formula	space group	system	method	computed Eg^dir [eV]
Pb2MgSSe2	Immm	-	PBE0@PBE	2.098
alpha-LiAlO2	R-3m, #166	+1.5% biaxial strain in the (0001) plane	PBEsol+D3(BJ)	6.185
HfZr3O8	Amm2	-	HSE06@PBE	6.273
Ge3Si3N8	R-3m, #166	-	HSE06@PBE	3.947